Computed values

With transition-state theory on optB88-vdW//r2SCAN+rVV10 (no better than guessing on published processes), we obtain for the initial uptake of RuO4 after the inhibitor butanethiol (100 Pa; a layer with a one-molecule gap in each cell wherever it stays) on clean Cu(111) vs. methylated amorphous SiO2 as a proxy for SiOCH, with Si-CH3 and OH densities of 2.8 and 1.4 nm⁻² (p_precursor = 10 Pa) (remark: r2SCAN+rVV10 missed its lab check on sticking probabilities; first steps on ideal surfaces, not a film's selectivity; one patch of a glass that a learned potential made; the slab may have a lower form; this approach missed its lab check on selectivity; uptake on Cu(111) may be too high; uptake on SiOCH may be too low) a log10(R_Cu(111)/R_SiOCH) for uptake at 150 °C of 12.0 and a log10(R_Cu(111)/R_SiOCH) for uptake at 250 °C of 10.5.